Simulation summary

Formula	Symmetry	Case	Functional	Remark	Isotropic ²⁷Al hyperfine coupling a [MHz]	Axial ²⁷Al hyperfine coupling b (A∥ = a + 2b) [MHz]
wurtzite aluminum nitride	P63mc	S on the N site adjacent to an Al vacancy defect, charge +1, spin 3/2, about Cs symmetry, nucleus: Al with 4 N at 1.88 to 1.89 Å, 1.88 Å from the atom with the most spin, mean of 2 alike, the lower in isotropic coupling's size of 2 such	r²SCAN on HSE06 geometries	the ground state is unsure; the isotropic part lacks core polarization	-9.59	0.23
α-aluminum oxide	R-3c	N on the O site adjacent to Si on the Al site, charge +1, spin 1/2, about C1 symmetry, nucleus: Al with 5 O at 1.82 to 1.99 Å and 1 N at 2.16 Å, 2.16 Å from the atom with the most spin	HSE06	the isotropic part lacks core polarization	1.35	3.56